hydroxylated α-Al₂O₃(0001) with a bridging OH density of 15.3 nm⁻², band of the O-H stretch of hydrogen-bonded OH bonded to two Al (one mode per cell) at the reacting site before the step O-H* + MoF6 → O-MoF5* + HF, 1.4 nm² per periodic cell; DFT (PBEsol); average length of the stretching bonds: 0.989 Å
Ru (0001), bare, reaction [C4H7O2]* + HfCl4 → Cl* + [C4H7O2]HfCl3* at a full inhibitor layer of butanoic acid (bound by nPrCOOH → C4H7O2* + ½ H2; 6.3 per nm²), less one molecule per cell,, in-plane cell area 1.57 nm²; r2SCAN+rVV10 (remark: not checked against measurements); adsorbed-product state energy with respect to the isolated reactants: 0.02 eV
6-cation-layer unsupported (101) slab of polar Pmn2_1 HfO₂, indexed on a 3.4 × 5.1 × 3.8 Å cell, 1×2 cell, with 1 × (O²⁻ added on the positive face and O²⁻ taken off on the negative face) per 52 Å² cell; HSE06 on r2SCAN+rVV10 geometries (remark: not checked against measurements; it may have no barrier to the lower form; only metastable; the k-mesh can miss a band edge); E_vac − E_CBM(bulk) at the positive polar face: 3.94 eV; bulk-referenced electron affinity (negative polarization face): 3.30 eV
monoclinic ZrO2 (P21/c), Ba on Zr's site, in its lowest form at each charge; HSE06 hybrid DFT (remark: not checked against measurements); lowest of the three principal elastic dipole components, charge -2, Fermi level pinned to the VBM (positive = lattice dilation): 15.4 eV; intermediate principal value of the elastic dipole tensor (positive = expansive) for charge state -2, Fermi level at the VBM: 27.2 eV; most positive principal value of the elastic dipole tensor for charge state -2, Fermi level pinned at the VBM (positive for an expansive defect): 36.3 eV
cyclo[C(CHCH2)CCHCHCH] adsorbed on Si-terminated IrSi(011) (axes b < a < c); r2SCAN+rVV10//rev-vdW-DF2 (remark: the same calculation in rev-vdW-DF2 missed its lab check); formation energy (reference species: CH₄(g), H₂(g)): 7.78 eV
SiI(CH₃)₃/Mo(110); rev-vdW-DF2; nearest-neighbour I_ads–Mo_surf distance: 2.89 Å; longest intra-adsorbate C-Si bond length: 1.87 Å; Si–I bond distance in the adsorbate: 2.63 Å
adlayer of MoCp on Si-terminated hexagonal MoSi2(10-11), slab cell with a surface area of 1.78 nm²; rev-vdW-DF2; work function at a coverage of 0.6 per nm²: 4.58 eV; mean Bader charge per adsorbate at 0.6 per nm²: 0.33 e; work function at a coverage of 1.1 per nm²: 4.24 eV; mean Bader charge per adsorbate at 1.1 per nm²: 0.30 e; work function at a coverage of 1.7 per nm²: 4.06 eV; mean Bader charge per adsorbate at 1.7 per nm²: 0.25 e
(benzene)(1,3-cyclohexadiene)ruthenium adsorbed on bare RuAl(110), coverage 1.00 per nm², reacted: split into RuC12H13 (on Al and Ru) and H (on Ru), 3 Ru-C and 1 C-H bonds opened; vdW-DF2 (remark: the same calculation in r2SCAN+rVV10 missed its lab check; other products may be lower); reaction energy for chemisorption from the gas, with reaction at the surface (negative = exothermic): -1.10 eV
Si(100) (2×1) reconstructed surface with every dimer atom capped by one Cl, SiH4 adsorbed, in-plane cell area 1.18 nm²; transition-state theory on rev-vdW-DF2//r2SCAN+rVV10 (remark: not checked against measurements); Arrhenius desorption activation energy of the intact molecule at 250 °C: 0.02 eV; log10 of the rate constant for non-dissociative desorption in s⁻¹ at 150 °C: 12.8; log10 of the rate constant for non-dissociative desorption in s⁻¹ at 250 °C: 12.8; log10 of the rate constant for non-dissociative desorption in s⁻¹ at 350 °C: 12.8; log10 of the rate constant for non-dissociative desorption in s⁻¹ at 450 °C: 12.8
O vacancy whose neighbors include 2 N in place of 2 O, near the interface of a-HfO₂ on a-In₂O₃, 5.4 Å into the a-HfO₂ from interface 1; TASK (remark: one site in one model; a nearby site is lower; a lower state of another sort isn't counted; the defect moves or rebonds away from this site; includes a wider rearrangement of the stack; an unsure charge correction; the same calculation in HSE06 missed its lab check); thermodynamic transition level ε(+4/+3) relative to the valence band maximum of amorphous In₂O₃: 1.36 eV
amorphous InGaZnO₄ with a surface OH concentration of 6.9 per nm², reaction O-W(NtBu)2(NMe2)* + H2O → O-W(NtBu)2(OH)* + HNMe2 (co-reactant's ligand exchange; following O-H* + W(NtBu)2(NMe2)2 → O-W(NtBu)2(NMe2)* + HNMe2; the grafted W is bonded to one O and one OH of the surface), in-plane supercell area 1.16 nm²; ωB97M-V//r2SCAN+rVV10 (remark: r2SCAN+rVV10 missed its lab check on barriers; a higher saddle may lie on the way; one patch of a glass that a learned potential made); activation energy with respect to the adsorbed reactant: 1.20 eV; ETS relative to separated reactants: 0.26 eV; activation energy of the reverse reaction starting from the adsorbed products: 0.75 eV
reaction cyclo[CH(SiCl3)CHCHCHCH]* → (Cp)* + SiCl3* on Ni/Si-terminated NiSi(010) (axes b < a < c); r2SCAN+rVV10//rev-vdW-DF2 (remark: not checked against measurements); ΔE_rxn (species adsorbed separately): -0.54 eV